Sc3PdGa2 in P4/mmm, (101) facet, 12.6 Å film
functional: HSE06
calculated E_gap: 0.00 eV

PtNiO2, slab cut parallel to the (11-20) plane, about 7 Å thick (on the ordered crystal's own axes)
functional: r²SCAN
remark: not the ground state
magnetic moment per atom: 0.24 μB/atom

Zr3Ti3Ge2Si in P-62m, (10-10) facet, 6.1 Å film
functional: r2SCAN+SOC
work function: 3.57 eV

CsIO3 in Pmn21, S substituting for O (5-fold site), 1 in 18
functional: optB88-vdW
remark: doubtful: it includes the strain energy of another functional's geometry
substitution energy E_sub: 1.98 eV